DFT results

Q: What does r²SCAN+rVV10 give for KMnO2 (space group C2/m)?
A: The crystal density is 4.10 g cm⁻³, the E_hull (compound itself excluded from the hull) is 18 meV/atom and the cohesive energy Ec is 4.54 eV atom⁻¹.

Task: estimate the r²SCAN+rVV10 result for LiTaOF4 (space group C2/c).
Answer: crystal density 5.21 g cm⁻³, E_hull (compound itself excluded from the hull) 11 meV/atom and cohesive energy Ec 5.73 eV atom⁻¹

Task: estimate the r²SCAN result for IrNaRb₂O₆ (space group Fm-3m).
Answer: crystal density 5.34 g cm⁻³ and cohesive energy Ec 3.80 eV atom⁻¹

Q: What does GGA-PBEsol give for In₂BaO₄ (space group P2₁/m)?
A: The crystal density is 6.30 g cm⁻³.

Task: estimate the r²SCAN+rVV10 result for Bi₂Mn₂Ra (space group I4/mmm).
Answer: crystal density 8.23 g cm⁻³, E_hull (compound itself excluded from the hull) -37 meV/atom and cohesive energy Ec 3.25 eV atom⁻¹

Task: estimate the r²SCAN result for SbB₃S₆ (space group R3).
Answer: crystal density 1.86 g cm⁻³, E_hull (compound itself excluded from the hull) 37 meV/atom and cohesive energy Ec 4.30 eV atom⁻¹

Q: What does r²SCAN give for Al₂O₃ (space group Pna2₁)?
A: The crystal density is 3.77 g cm⁻³, the E_hull (compound itself excluded from the hull) is 24 meV/atom and the cohesive energy Ec is 6.43 eV atom⁻¹.
Experimentally, Al2O3 (Pna21) has a density of 3.72 g/cm³ (κ). Experimentally, Al2O3 (rhombohedral, R-3c) has a cohesive energy of 6.38 eV per atom (atomization enthalpy at 298 K, thermochemical cycle).

Q: What does GGA-PBE give for AlAgSiS₄ (space group I-4)?
A: The crystal density is 3.15 g cm⁻³, the E_hull (compound itself excluded from the hull) is 25 meV/atom and the cohesive energy Ec is 3.96 eV atom⁻¹.